Al2Cu (#140), free-standing (101) slab, 0.75 nm thick,, slab of 12 atomic layers cleaved to leave Al 0.34 Å above the underlying Cu plane on each face, upper face carrying an ordered array of 4.3 N adatoms per nm² | RPBE on rescaled r2SCAN geometries (remark: this method missed its lab check on elements' work functions; partly reconstructed from the ideal cut) | work function (mean of the top and bottom faces) 4.20 eV
initially bare Mo(211), after adsorbing 6.2 S per nm², 0.97 nm² cell | r2SCAN+rVV10 (remark: r2SCAN+rVV10's magnetism here may be an artefact; this method missed its lab check on level shifts) | work function 4.74 eV | change in work function from the unmodified surface 0.54 eV
PdSi (#62), freestanding [010]-oriented nanowire, 0.99 nm in diameter,, 18 atoms/cell, cell formula Pd9Si9 | r2SCAN (remark: this method missed its lab check on elements' work functions) | work function 4.62 eV
bare Rh(111) following chlorine adsorption, 12.1 × 10¹⁴ cm⁻² Cl added, 0.75 nm² surface cell | rev-vdW-DF2//r2SCAN+rVV10 (remark: a rebuilt layer, which a real surface needn't reach; r2SCAN+rVV10 missed its lab check on level shifts; r2SCAN+rVV10's magnetism here may be an artefact) | work function 6.96 eV | change in work function from the unmodified surface 1.51 eV
rearranged form of bare C54-TiSi2(001), after adsorbing 7.7 Br per nm², 1.57 nm² surface cell | rev-vdW-DF2//r2SCAN+rVV10 (remark: a rebuilt layer, which a real surface needn't reach) | work function 5.40 eV | change in work function from the unmodified surface 0.82 eV
Al3Ru2 (#139), freestanding [110]-oriented nanowire, 0.63 nm in diameter,, 10 atoms/cell, cell formula Al6Ru4 | r2SCAN (remark: this method missed its lab check on elements' work functions; magnetic here, unlike the bulk, perhaps spuriously) | work function 4.36 eV
Si2Ta (#180), freestanding [0001]-oriented nanowire, 0.47 nm in diameter,, 8 atoms/cell, cell formula Ta3Si5 | RPBE on rescaled r2SCAN geometries (remark: this method missed its lab check on elements' work functions) | work function 4.37 eV